Compound, Space group, Method, Result
Cs2 F4 Ir1 O2, C2/m, r²SCAN, O NQCC (absolute value) 5.95 MHz; highest NQR transition frequency for O 1.74 MHz; EFG tensor eigenvalue Vzz for F 19.2 ×10²¹ V/m²; ηQ(F) 0.08
In1 Mg1 Pd1 Ti1, P4mm, r²SCAN, Ti NQCC (absolute value) 6.46 MHz; highest NQR transition frequency for Ti 1.39 MHz; EFG tensor eigenvalue Vzz for Pd 1.41 ×10²¹ V/m²; ηQ(Pd) 0.00; Pd NQCC (absolute value) 22.5 MHz; highest NQR transition frequency for Pd 6.75 MHz